A surface Zr atom (bonded to 6 O and 2 H, and to B of the adsorbate; 1.3 Å below the adsorbate-free surface's top heavy atom) beside reacted B2H6 (rearranged) on clean (-111) face of ZrO2 in the monoclinic phase (adsorbate coverage of 0.75 per nm²) was studied in PBEsol ΔSCF on r²SCAN+rVV10 geometries (remark: its lab check passed, but had no case like this; other products may be lower; less sure for a transition metal in a compound), where its XPS chemical shift of Zr 3d5/2 from the substrate component equals 0.04 eV. A Zr atom (in C4H14N3Zr; bonded to 3 N, and to 2 O of the surface) of the adsorbed product of the step O-Zr(NMe2)3* + NH3 → O-Zr(NH2)(NMe2)2* + HNMe2 (earlier: Zr(NMe2)4 binds at O-H and loses NMe2 as HNMe2) on α-cristobalite SiO2(101) slab with single (Q3) silanols at a coverage of 4.9 nm⁻² (adsorbate coverage of 0.61 per nm²) was studied in r²SCAN ΔSCF on r²SCAN+rVV10 geometries (remark: not checked against measurements; the product may have lower forms; less sure for a transition metal in a compound), where its core-level Zr 3d5/2 binding-energy shift (relative to Zr bonded to 4 N in gaseous Zr(NMe2)4) equals 1.03 eV, its initial-state part of the Zr 3d5/2 shift (relative to Zr bonded to 4 N in gaseous Zr(NMe2)4) equals 1.30 eV and its final-state (screening) part of the Zr 3d5/2 shift (relative to Zr bonded to 4 N in gaseous Zr(NMe2)4) equals -0.27 eV.